{"formula": "alpha-Al2O3", "sg": "R-3c", "case": "point defect Hf_Al, net magnetization 1 μB (q = 0), 0 μB (q = -1)", "xc": "HSE06", "mass-weighted displacement ΔQ between the charge states (0/-1) [amu^½ Å]": 5.15, "largest displacement of an atom between the charge states (0/-1) [Å]": 0.89}
{"formula": "gas-phase ligand exchange InCp + AlCl3 → InCl + AlCpCl2", "xc": "PW6B95-D3(BJ) on a saddle from the learned potential OrbMol-v2", "remark": "not checked against measurements; DFT didn't confirm this saddle", "transition-state electronic energy relative to the separated reactants (singlet path, step 1 of 2) [kJ/mol]": -83.5}
{"formula": "monoclinic ZrO2", "sg": "P21/c", "case": "interstitial Zr, charge +3, spin 1/2, about C1 symmetry, nucleus: Zr with 7 O at 2.01 to 2.36 Å and 1 Zr at 2.57 Å, 2.57 Å from the atom with the most spin", "xc": "DD-PBE0 on HSE06 geometries", "remark": "hardly checked against measurements for such a metal; much of the isotropic part may be the PAW potential's error; the isotropic part is numerically unsure by about 3 MHz; the orbital term is left out, and may be large; the isotropic part lacks core polarization", "isotropic ⁹¹Zr hyperfine coupling a [MHz]": 32.0}
{"formula": "a 6-atom Ni cluster on bare TiN(100)", "case": "lowest flat-lying form", "xc": "r2SCAN+rVV10", "shortest Ni-Ni distance within the cluster [Å]": 2.40, "shortest distance to a surface N atom [Å]": 1.83, "net Bader charge on the cluster [e]": -0.48, "net Hirshfeld spin moment on the cluster [μB]": 0.0, "adhesion energy against the free cluster frozen in this shape (positive if bound) [eV]": 10.96}
{"formula": "one Ti atom on freestanding single-layer h-BN with an isolated B monovacancy", "xc": "rev-vdW-DF2 on r2SCAN+rVV10 geometries", "remark": "not checked against measurements; leaving the opening costs more", "barrier to pass through the sheet from where it lands [eV]": 1.23}
{"formula": "gas-phase dissociative electron attachment e⁻ + Hf(MeCp)(NMe2)2 → Hf(NMe2)2⁻ + MeCp", "xc": "PBE0-D3(BJ)//ωB97X-D3(BJ)", "remark": "not checked against measurements", "thermochemical threshold energy at 0 K [eV]": 4.09}
{"formula": "gas-phase dissociative electron attachment e⁻ + NEtMe → NEt + CH3⁻", "case": "parent molecule: ethylmethylaminyl radical", "xc": "ωB97M-V//ωB97X-D3(BJ)", "remark": "not checked against measurements", "thermochemical threshold energy at 0 K [eV]": 3.09}
{"formula": "indium zinc oxide (amorphous, 2 In per 1 Zn)", "case": "O atom (bonded to 3 In and 1 Zn; to 4 In without the defect; 2.97 Å from the defect) at interstitial H (charge -1; as H on metal; nearest metals Zn at 1.7 Å, In at 1.8 Å, Zn at 3.0 Å, In at 3.2 Å and In at 3.3 Å)", "xc": "r²SCAN", "remark": "not checked against measurements; a learned potential made the glass; usually not the lowest form at this charge; without the cell's charged background, about 0.2 eV higher per unit of positive charge; with the core hole its sign may differ", "initial-state O 1s binding-energy shift (relative to its element's mean in the defect-free film) [eV]": 0.22, "initial-state O 1s binding-energy shift (relative to the same atom without the defect) [eV]": 0.03}